DFT results

When HfCu2In(110) (space group Fm-3m) (8.9 Å film) is calculated with WC (remark: doubtful: it includes the strain energy of another functional's geometry), the E_surf is 1.82 J m-2.
When the (001) surface of Au5Cu4 (space group I4/mmm) (5.5 Å film) is calculated with SevenNet-0 (machine-learned potential), the E_surf is 1.18 J m-2.
We ran DFT-PBEsol on the (100) surface of LaRuFeSi2 (space group I-4m2) (8.2 Å film) and found that its E_surf is 2.09 J m-2.
When the (101) surface of Rb2TeCl6 (rubidium hexachlorotellurate(IV)) (space group I4/m) (11.8 Å film) is calculated with DFT-HSE06, the E_surf is 0.05 J m-2.